DFT results

Q: What does r2SCAN+D4 give for TlLiS [P3m1, #156] (sheared by +2.25% between the [0001] and [1-100] axes)?
A: The computed band-gap energy is 1.44 eV.